Computed values

Within HSE06 hybrid DFT, NiRuIrMgC (Pmmm, #47) is found to have a calculated E_gap of 0.00 eV.
Al2SSe2 (I41md, #109) (P = 2 GPa) was studied in HSE06 hybrid DFT, where its calculated E_gap equals 3.44 eV.
Within DFT-LDA, Mn4WTi (F-43m, #216) is found to have a calculated E_gap of 0.00 eV.
Ga5Mn2 (P4/mbm, #127) ((001) in-plane biaxial strain of -1.5%) was studied in HSE06 hybrid DFT, where its calculated E_gap equals 0.00 eV.
PbZn2SnTe4 (Pmmm) was studied in revTPSS, where its calculated E_gap equals 0.00 eV.
stillwellite-type PbBPO5 was studied in LC-ωPBE, where its calculated E_gap equals 11.40 eV.
Within ωB97X, ordered TiSi0.5Ge0.5O4 (I-4m2, #119) is found to have a calculated E_gap of 9.52 eV.
Within r2SCAN0, ordered RuAsTe0.5Se0.5 (P-1, #2) (P = 4 GPa) is found to have a calculated E_gap of 2.53 eV.